Calculated properties

Calculations on zinc-blende ZnS (space group F-43m) (-1% uniaxial strain along [001]) with Stillinger-Weber (force field) yield an elastic strain energy of 0.329 meV per atom and a uniaxial tensile stress (negative in compression) of -0.533 GPa.
Calculations on Ca₂SSe (space group R-3m) (-1.5% biaxial strain in the (0001) plane) with rSCAN yield an elastic strain energy of 4.136 meV per atom and an average of the two in-plane principal stresses (tension taken as positive) of -1.747 GPa.
Calculations on CaMg₂Sb₂ (space group P-3m1) (+1.5% uniaxial strain along [11-20]) with SG4 yield an elastic strain energy of 1.253 meV per atom and a uniaxial tensile stress (negative in compression) of 0.979 GPa.
Calculations on MgCdSe₂ (space group P-4m2) (-2.4% biaxial strain in the (001) plane) with DFT-r2SCAN yield an elastic strain energy of 4.873 meV per atom and an average of the two in-plane principal stresses (tension taken as positive) of -1.162 GPa.
Calculations on TeO₂ (space group Fdd2) (+2% biaxial strain in the (001) plane) with DFT-PBEsol yield an elastic strain energy of 4.155 meV per atom and an average of the two in-plane principal stresses (tension taken as positive) of 2.099 GPa.
Calculations on K4GaBr5 (space group I4) (+3% biaxial strain in the (001) plane, other dimensions held) with DFT (LDA) yield an elastic strain energy of 7.839 meV per atom and an average of the two in-plane principal stresses (tension taken as positive) of 1.433 GPa.
With DFT (LDA), we obtain for RbAu3Si (space group R3m) (+1.5% biaxial strain in the (11-20) plane) an elastic strain energy of 2.084 meV per atom and an average of the two in-plane principal stresses (tension taken as positive) of 1.104 GPa.
Calculations on AuAlS₂ (space group R-3m) (-1% biaxial strain in the (0001) plane) with DFT-PBEsol yield an elastic strain energy of 1.669 meV per atom and an average of the two in-plane principal stresses (tension taken as positive) of -1.411 GPa.